Calculated properties

binary-encounter-Bethe (BEB) theory on Hartree-Fock orbitals with an ωB97M-V threshold run on gaseous SnHI2, name: hydridodiiodotin (remark: not checked against measurements) finished: total electron-impact ionization cross section at 70 eV = 14.5 Å², total electron-impact ionization cross section at 100 eV = 13.1 Å², total electron-impact ionization cross section at 200 eV = 9.37 Å², total electron-impact ionization cross section at 500 eV = 5.07 Å², total electron-impact ionization cross section at 1000 eV = 2.97 Å²
LAK on r2SCAN geometries run on amorphous indium gallium zinc oxide with an atomic ratio of In:Ga:Zn = 3:1:1, In atom (bonded to 5 O; to 6 O without the defect; 3.75 Å from the defect) at an O vacancy holding two H (charge +2; as one H on metal and a hydroxyl; the missing O was bonded to 3 In and 1 Ga; nearest metals Ga at 1.7 Å, In at 2.3 Å, In at 2.6 Å, In at 2.9 Å and In at 3.3 Å) (remark: such values missed their lab check, which had only other elements; a learned potential made the glass) finished: ¹¹⁵In quadrupolar coupling constant C_Q = 215 MHz
binary-encounter-Bethe (BEB) theory on Hartree-Fock orbitals with an ωB97M-V threshold run on gaseous BMe2(NMe3), name: dimethyl(trimethylamine)boron (remark: not checked against measurements) finished: peak value of the total electron ionisation cross-section Q_ion = 19.4 Å², electron energy at the peak of the ionisation cross section = 71 eV
PBE0-D3(BJ) run on gaseous Mg(iPr-fmd)2, iPr-fmd: N,N'-diisopropylformamidinato finished: dipole moment μ = 0.00 D, HOMO level = -5.62 eV, computed HOMO-LUMO energy gap = 5.41 eV, zero-point energy (ZPE) = 1135.2 kJ/mol, standard entropy S° at 298 K = 688 J/(mol K), harmonic wavenumber of the most intense infrared absorption = 1627 cm⁻¹
scalar-relativistic Hartree-Fock run on an isolated pair of neutral W and Bi atoms, lowest electronic state found, head-on collision, by centre-of-mass energy (remark: not checked against measurements) finished: r_min(E = 300 eV) = 1.046 Å, r_min(E = 1000 eV) = 0.790 Å, r_min(E = 3000 eV) = 0.594 Å
DFT-r2SCAN run on wurtzite AlN with Zn on 8.33% of the cation sites and Zr on 8.33% of the cation sites, (0001) film at +1% biaxial strain, one quasi-random Al40Zn4Zr4N48 cell (remark: the same calculation in r2SCAN+rVV10 missed its lab check) finished: electromechanical coupling coefficient k_t² = 10.4 %
optB88-vdW//rev-vdW-DF2 run on RuO(OH)* → RuO₂* + H* on Ru(101̄5) (remark: this method puts whole depositions too far uphill) finished: reaction energy relative to isolated adsorbed species, without coadsorbate interactions = -0.27 eV
HSE06 ΔSCF on r2SCAN geometries run on reduced-density amorphous InGaZnO₄ (ρ = 5.53 g cm⁻³), O atom (neighbours Ga at 1.88 Å (which has 4 O), In at 2.12 Å (5 O), In at 2.18 Å (5 O); 2.89 Å from the defect) at an O vacancy (charge +2; the missing O was bonded to 3 In; nearest metals In at 2.3 Å, In at 2.4 Å, In at 3.0 Å, Ga at 3.5 Å and In at 3.6 Å) (remark: not checked against measurements; a learned potential made the glass; includes a lasting rearrangement of the glass; without the cell's charged background, about 0.2 eV higher per unit of positive charge) finished: core-electron binding energy shift ΔCEBE of O 1s from the O mean in the defect-free film = -0.11 eV